Computed values

| Crystal | Case | Functional | Remark | Result |
|---|---|---|---|---|
| amorphous SiO2 with 4.1 OH/nm² | band of the antisymmetric Si-O stretch of O bonded to two Si (one mode per cell) at the reacting site before the step O-H* + O-SiH3* → (O)2SiH2* + H2 (earlier: SiH3(NiPr2) binds at O-H and loses NiPr2 as HNiPr2), simulation cell of 1.5 nm² | PBEsol | not checked against measurements; one small patch, and a learned potential made the glass | IR intensity per cell from the dynamic dipole normal to the surface 73 km/mol |
| hydroxylated hexagonal La2O3(0001) at a coverage of 10.0 OH per nm² | band of the bend of OH bonded to three La (mixed with the bend of OH bonded to two La; the 3rd highest in wavenumber of 3 such; 5 modes per cell) at the reacting site before the step O-H* + MoO2Cl2 → O-MoO2Cl* + HCl, simulation cell of 1.2 nm² | PBEsol | not checked against measurements; one of several forms of this termination; less sure, as it couples to atoms that were held; rough, from few k-points | in-plane IR intensity per cell (x + y) 780 km/mol |
| β-Si3N4(0001) covered with OH (6.0 nm⁻²) and NH (6.0 nm⁻²) | band of the Si-O stretch of OH bonded to Si (one mode per cell) at the reacting site after the step O-H* + SiMe3(NMe2) → O-SiMe3* + HNMe2, simulation cell of 1.5 nm² | rev-vdW-DF2 | not checked against measurements; the product may have lower forms | IR intensity per cell from the dynamic dipole normal to the surface 36 km/mol |
| bare α-Al2O3(0001) | band of the C-H stretch of CH3 bonded to Si (the lower in wavenumber of 2 such; one mode per cell) at the reacting site after the step SiMe3Cl → SiMe3* + Cl*, 1.4 nm² cell | rev-vdW-DF2 | not checked against measurements; other bonds also changed, which the equation doesn't show; the product may have lower forms | IR intensity per cell from the dynamic dipole normal to the surface 21 km/mol |
| amorphous InGaZnO4 with 6.9 OH/nm² | band of the antisymmetric Mo-O stretch of O bonded to Ga and Mo (mixed with the Ga-O stretch of O bonded to Ga and Mo; one mode per cell) at the reacting site after the step O-H* + O-MoO2Cl* → (O)2MoO2* + HCl (earlier: MoO2Cl2 binds at O-H and loses Cl as HCl), simulation cell of 1.2 nm² | PBEsol | not checked against measurements; one small patch, and a learned potential made the glass; the product may have lower forms; rough, from few k-points | in-plane IR intensity per cell (x + y) 630 km/mol |
| AlN(10-10) slab with a single H adsorbed on every top-layer N and a single OH on every top-layer Al | band of the bend of OH bonded to Al (mixed with the Al-O stretch of OH bonded to Al; 4 modes per cell) at the reacting site before the step O-H* + MoO2Cl2 → O-MoO2Cl* + HCl, simulation cell of 0.9 nm² | r2SCAN+rVV10 | not checked against measurements | IR intensity per cell from the dynamic dipole normal to the surface 31 km/mol |
| H-passivated Si(100)-2×1 surface made up of H–Si–Si–H dimers | band of the bend of CH bonded to two C and Ru (mixed with the C-C stretch of CH bonded to two C and Ru; the highest in wavenumber of 6 such; 2 modes per cell) at the reacting site after the step Si-H* + RuCp2 → Si-Ru(C5H5)* + CpH, simulation cell of 1.2 nm² | r2SCAN+rVV10 | not checked against measurements; the product may have lower forms | IR intensity per cell from the dynamic dipole normal to the surface 0.1 km/mol |
| TiN(111) with a full layer of O where the next N would be and H on 1/3 of those O | band of the symmetric C-H stretch of CH3 bonded to Si (3 modes per cell) at the reacting site after the step O-H* + SiMe3(NMe2) → O-SiMe3* + HNMe2, simulation cell of 0.9 nm² | rev-vdW-DF2 | not checked against measurements; an idealized termination; the product may have lower forms | IR intensity per cell from the dynamic dipole normal to the surface 25 km/mol |
| clean Ru(0001) | band of the skeletal bend at CH bonded to two C and two Ru (mixed with the skeletal bend at CH bonded to two C and Ru; Ru-C stretch of CH bonded to two C and Ru; one mode per cell) at the reacting site after the step RuCp2 → Ru(C5H5)* + C5H5*, simulation cell of 1.0 nm² | r2SCAN+rVV10 | not checked against measurements; the product may have lower forms | IR intensity per cell from the dynamic dipole normal to the surface 0.0 km/mol |
| adsorbate-free (-111) face of monoclinic-phase HfO2 | band of the antisymmetric deformation of CH3 bonded to Si (6 modes per cell) at the reacting site after the step SiMe3Cl → SiMe3* + Cl*, simulation cell of 1.3 nm² | r2SCAN+rVV10 | not checked against measurements; the product may have lower forms | IR intensity per cell from the dynamic dipole normal to the surface 4.9 km/mol |
| W(110)-(2×1)-O surface, 0.5 ML O in threefold hollows | band of the rock of CH3 bonded to Si (the highest in wavenumber of 3 such; 3 modes per cell) at the reacting site after the step SiMe3(NMe2) → SiMe3* + NMe2*, simulation cell of 1.1 nm² | rev-vdW-DF2 | not checked against measurements; the product may have lower forms | IR intensity per cell from the dynamic dipole normal to the surface 47 km/mol |
| clean Mo(110) | band of the C-C stretch of CH bonded to two C and Ru (mixed with the bend of CH bonded to two C and Ru; the higher in wavenumber of 2 such; 2 modes per cell) at the reacting site after the step RuCp2 → Ru(C5H5)* + C5H5*, simulation cell of 1.1 nm² | r2SCAN+rVV10 | not checked against measurements; the product may have lower forms | IR intensity per cell from the dynamic dipole normal to the surface 0.1 km/mol |